First-principles data

| Compound | Space group | System | Functional | Remark | Result |
|---|---|---|---|---|---|
| WMoTe4 | P-6m2, hexagonal | iron dopant on a tungsten site, 1-in-4 replacement | vdW-DF-cx | - | cell spin magnetic moment 2 μB; maximum site-projected spin moment 2.099 μB |
| Cd2PI | R3m, rhombohedral | silicon dopant on a phosphorus site, 1-in-7 replacement | HSEsol | - | cell spin magnetic moment 1.001 μB; maximum site-projected spin moment 0.093 μB |
| baddeleyite-type HfO2 | - | bismuth dopant on a hafnium site, 1-in-8 replacement | r2SCAN+rVV10 | - | cell spin magnetic moment 1 μB; maximum site-projected spin moment 0.129 μB |
| beta-Sn3N4 | P63/m | Ga substituting for Sn, 1 in 12 | PW91 | doubtful | cell spin magnetic moment 0.194 μB; maximum site-projected spin moment 0.216 μB |
| GeSi5N8 | Pm, monoclinic | neutral silicon-site vacancy (site 4 of 5), periodic cell with 28 atoms | LDA | doubtful: the moment doesn't fit the electron count, so bands are partly filled on this k-mesh | cell spin magnetic moment 3.365 μB; maximum site-projected spin moment 0.628 μB |
| Y3Sc2Al2N7 | R3m, rhombohedral | oxygen dopant on a nitrogen site (site 2 of 7), 1-in-21 replacement | r2SCAN | doubtful | cell spin magnetic moment 0.369 μB; maximum site-projected spin moment 0.029 μB |
| Mo4S4SeTe3 | P3m1, trigonal | bromine dopant on a tellurium site (site 3 of 3), 1-in-9 replacement | rev-vdW-DF2 | doubtful | cell spin magnetic moment 0.369 μB; maximum site-projected spin moment 0.078 μB |
| O3-NaCrO2 | R-3m, rhombohedral | neutral chromium-site vacancy, periodic cell with 28 atoms | LDA | not the ground state | cell spin magnetic moment 15 μB; maximum site-projected spin moment 2.619 μB |
| CaMg2As2 | P-3m1, trigonal | neutral arsenic-site vacancy, periodic cell with 30 atoms | PBEsol | doubtful | cell spin magnetic moment 0.333 μB; maximum site-projected spin moment 0.010 μB |
| CuAu-ordered InAlAs2 | P-4m2, tetragonal | neutral arsenic-site vacancy, biaxial ε∥ = +2% on (001), 32 atoms/cell | PBE+D3 | doubtful | cell spin magnetic moment 0.001 μB; maximum site-projected spin moment 0.000 μB |
| AuLaO2 | P63/mmc, hexagonal | mercury dopant on a lanthanum site, 1-in-8 replacement | RPBE | doubtful: a missing or small moment may come from starting with too little spin, or none | cell spin magnetic moment 0.000 μB; maximum site-projected spin moment 0.000 μB |
| Sr6GaN5 | P63/mcm | neutral Sr vacancy, 24-atom cell | PBEsol | doubtful | cell spin magnetic moment 1.997 μB |
| Hg5S4Te | I-4m2, tetragonal | phosphorus dopant on a tellurium site, 1-in-5 replacement | HSE03 | doubtful | cell spin magnetic moment 2.998 μB |
| InGaS2 | Pmn21, orthorhombic | neutral indium-site vacancy, periodic cell with 32 atoms | r2SCAN | doubtful: the moment doesn't fit the electron count, so bands are partly filled on this k-mesh | cell spin magnetic moment 0.855 μB; maximum site-projected spin moment 0.238 μB |
| MgSiO3 | R32, rhombohedral | neutral magnesium-site vacancy, periodic cell with 40 atoms | PBE | - | cell spin magnetic moment 2 μB; maximum site-projected spin moment 0.302 μB |
| thenardite (Na2SO4) | Fddd, orthorhombic | platinum dopant on a sodium site, 1-in-8 replacement | PBEsol | - | cell spin magnetic moment 0.999 μB; maximum site-projected spin moment 0.733 μB |
| WMoS4 | - | Ga substituting for W in a sheet, 16.7% Ga | PBEsol | doubtful | cell spin magnetic moment 0.498 μB; maximum site-projected spin moment 0.118 μB |
| Ni2CdO4 | I41/a | Ga substituting for Cd, 1 in 4 | HSE06 | - | cell spin magnetic moment 9 μB; maximum site-projected spin moment 1.175 μB |
| GeBiScTe4 | - | neutral Sc vacancy in a sheet, 28-atom cell | PBEsol | doubtful: the cell, or its vacuum, may be too small for this result | cell spin magnetic moment 1 μB; maximum site-projected spin moment 0.230 μB |
| Al5P3As2 | R3m, rhombohedral | tin dopant on an arsenic site (site 1 of 2), 1-in-8 replacement | PBE0 | doubtful | cell spin magnetic moment 0.000 μB; maximum site-projected spin moment 0.000 μB |
| cuprostibite (Cu2Sb) | - | iron dopant on a copper site (12-fold site), 1-in-16 replacement | PBEsol | doubtful | cell spin magnetic moment 1.907 μB |
| YScGa4N6 | Cm, monoclinic | zinc dopant on a gallium site (site 2 of 2), dopant: Zn, 25% | PBEsol | - | cell spin magnetic moment 0.925 μB; maximum site-projected spin moment 0.194 μB |
| WO3 | Pmmn | Nb substituting for W, under -1% of biaxial strain in the (100) plane, 1 in 8 | LDA | doubtful | cell spin magnetic moment 0.004 μB; maximum site-projected spin moment 0.002 μB |
| InSbSe2Te | - | tin dopant on an antimony site in a sheet, dopant: Sn, 25% | PBE+D3 | doubtful: the moment doesn't fit the electron count, so bands are partly filled on this k-mesh | cell spin magnetic moment 0.541 μB; maximum site-projected spin moment 0.043 μB |